Simulation summary

We ran HSE06@PBE on Ba₂I₂O in Cmmm, #65 (under uniaxial strain of +2% in the [010] direction) and found that its calculated band-gap energy is 3.56 eV.